First-principles data

Q: What does r2SCAN+rVV10 with HSE06 band edges give for As in an interstitial position in 2H-molybdenum diselenide (using elemental reference phases for the atomic chemical potentials) (remark: a lower state may be missing; not checked against measurements)?
A: The midgap formation energy is 3.71 eV and the defect charge state q (E$_F$ at midgap) is -1 e.

Q: What does r2SCAN with HSE06 band edges give for C in an interstitial position in rhombohedral barium titanate (using elemental reference phases for the atomic chemical potentials) (remark: a lower state may be missing; not checked against measurements)?
A: The midgap formation energy is 1.87 eV and the defect charge state q (E$_F$ at midgap) is 4 e.

Q: What does rev-vdW-DF2 with HSE06 band edges give for an O dopant on a N site in orthorhombic Si$_2$CN$_4$ (silicon carbodiimide nitride) (Aea2) (at the 8b position with 1 carbon neighbors averaging 1.21 Å away, atoms exchanged with the elements in their pure form) (remark: not checked against measurements)?
A: The midgap formation energy is -0.36 eV and the defect charge state q (E$_F$ at midgap) is 0.00 e.

Q: What does r2SCAN with HSE06 band edges give for a Mg dopant on a Sc site in cubic scandium oxide (Wyckoff 24d, CN = 6 (O), d$_{avg}$ = 2.12 Å, μ$_i$ = μ$_i$(elemental phase)) (remark: not checked against measurements)?
A: The midgap formation energy is 3.22 eV and the defect charge state q (E$_F$ at midgap) is -1 e.

Q: What does rev-vdW-DF2 with HSE06 band edges give for a Bi dopant on a Ge site in alpha-germanium telluride (using elemental reference phases for the atomic chemical potentials) (remark: not checked against measurements)?
A: The midgap formation energy is 0.43 eV and the defect charge state q (E$_F$ at midgap) is 1 e.

Task: estimate the rev-vdW-DF2 with HSE06 band edges result for an As dopant on an Al site in rhombohedral lanthanum aluminate (using elemental reference phases for the atomic chemical potentials) (remark: not checked against measurements).
Answer: midgap formation energy 6.11 eV and defect charge state q (E$_F$ at midgap) 2 e

Task: estimate the HSE06 hybrid DFT result for K in an interstitial position in monoclinic WO$_3$ (tungsten trioxide) (P2$_1$/c) (using elemental reference phases for the atomic chemical potentials) (remark: a lower state may be missing; not checked against measurements).
Answer: midgap formation energy -2.91 eV, defect charge state q (E$_F$ at midgap) 1 e, formation energy in the +1 charge state with the Fermi level at the valence band maximum -4.47 eV and formation energy in the 0 charge state with the Fermi level at the valence band maximum -1.50 eV

Q: What does HSE06 hybrid DFT give for interstitial Al in GeSi3 (P-4m2) (an ordered alloy, with the pure elements as reservoirs) (remark: a lower state may be missing; not checked against measurements)?
A: The midgap formation energy is 2.73 eV, the defect charge state q (E$_F$ at midgap) is 1 e and the formation energy in the +1 charge state with the Fermi level at the valence band maximum is 2.27 eV.

Q: What does HSE06 hybrid DFT give for a Fe dopant on an Al site in α-aluminum fluoride (using elemental reference phases for the atomic chemical potentials) (remark: a hybrid suits this metal reservoir poorly; not checked against measurements)?
A: The midgap formation energy is 4.49 eV, the defect charge state q (E$_F$ at midgap) is 0.00 e, the formation energy in the +2 charge state with the Fermi level at the valence band maximum is 3.45 eV, the formation energy in the +1 charge state with the Fermi level at the valence band maximum is 3.53 eV, the formation energy in the 0 charge state with the Fermi level at the valence band maximum is 4.49 eV and the formation energy in the -1 charge state with the Fermi level at the valence band maximum is 11.01 eV.

Task: estimate the r2SCAN with HSE06 band edges result for a Gd dopant on an Al site in w-aluminum nitride (using elemental reference phases for the atomic chemical potentials) (remark: not converged with the cell's size; the guest's 4f shell is frozen; not checked against measurements).
Answer: midgap formation energy 1.94 eV and defect charge state q (E$_F$ at midgap) 0.00 e

Q: What does rev-vdW-DF2 with HSE06 band edges give for a La dopant on a Cd site in greenockite (cadmium sulfide) (using elemental reference phases for the atomic chemical potentials) (remark: not checked against measurements)?
A: The midgap formation energy is -3.05 eV and the defect charge state q (E$_F$ at midgap) is 1 e.

Task: estimate the r2SCAN+rVV10 with HSE06 band edges result for a Ru dopant on a Hf site in 1T-hafnium disulfide (using elemental reference phases for the atomic chemical potentials) (remark: not checked against measurements).
Answer: midgap formation energy 5.01 eV and defect charge state q (E$_F$ at midgap) -1 e

Task: estimate the rev-vdW-DF2 with HSE06 band edges result for Cr in an interstitial position in cubic gallium arsenide (using elemental reference phases for the atomic chemical potentials) (remark: a lower state may be missing; not checked against measurements).
Answer: midgap formation energy 2.40 eV and defect charge state q (E$_F$ at midgap) 1 e

Task: estimate the HSE06 hybrid DFT result for Ru in an interstitial position in ferroelectric lithium niobate (using elemental reference phases for the atomic chemical potentials) (remark: a lower state may be missing; the guest may have taken a host atom's site; a hybrid suits this metal reservoir poorly; not checked against measurements).
Answer: midgap formation energy 0.22 eV, defect charge state q (E$_F$ at midgap) 4 e, formation energy in the +4 charge state with the Fermi level at the valence band maximum -10.24 eV, formation energy in the +3 charge state with the Fermi level at the valence band maximum -7.56 eV, formation energy in the +2 charge state with the Fermi level at the valence band maximum -4.61 eV and formation energy in the +1 charge state with the Fermi level at the valence band maximum -0.25 eV

Task: estimate the rev-vdW-DF2 with HSE06 band edges result for a Re dopant on a Zr site in orthorhombic ZrO$_2$ (zirconia) (Pca2$_1$) (using elemental reference phases for the atomic chemical potentials) (remark: not checked against measurements).
Answer: midgap formation energy 7.35 eV and defect charge state q (E$_F$ at midgap) 1 e

Q: What does rev-vdW-DF2 with HSE06 band edges give for a La dopant on a Hf site in monoclinic HfZrO$_4$ (HZO) (P2$_1$) (ordered alloy, chemical potentials referenced to the elemental phases) (remark: not checked against measurements)?
A: The midgap formation energy is 1.69 eV and the defect charge state q (E$_F$ at midgap) is -1 e.